First-principles data

1. YSc2Al3N6 (Amm2): r2SCAN meta-GGA lattice parameter along the a axis 4.458 Å, b lattice parameter 4.490 Å, unit cell dimension c 12.79 Å, theoretical density 4.460 g/cm^3, nearest-neighbor distance averaged over all atoms 2.052 Å
2. Sn3Si4Ge7 (R3m), R3m order with 43% unlike pairs: GFN1-xTB (tight binding) volume per atom 25.0 Å^3/atom
3. wurtzite chromium(II) selenide: DFT-LDA N(E) within ~0.2 eV of EF 0.723 states/eV per atom, mean Fermi velocity ⟨vF⟩ 2.991 10⁵ m/s, spin polarization near EF 100 %, largest local spin magnetic moment μ_spin 4.123 μB [observed: CrSe (phase not stated): ordered moment = 2.9 μB (for Cr, in the basal plane, only the component perpendicular to c; non-collinear umbrella structure, total moment is larger, neutron diffraction)]
4. monoclinic CuZn2O3 (#8): SevenNet-0 (machine-learned potential) formation energy from the elements -1.10 eV atom⁻¹
5. hcp Li (P63/mmc), +1% uniaxial strain along [11-20]: PET-MAD-S 1.6 (machine-learned potential) (remark: without LO-TO splitting) highest Γ-point phonon frequency 301 cm⁻¹
6. orthorhombic Ti2WGe6 (#21): DFT-LDA calculated bandgap energy 0.00 eV
7. Mo5B6 (Cmmm): DFT (PBEsol) bulk modulus K 328 GPa
8. TiZr3O8 (I4/mmm), on the lattice of HfZr3O8: r2SCAN meta-GGA calculated smallest valence-to-conduction band gap at the same k-point 2.028 eV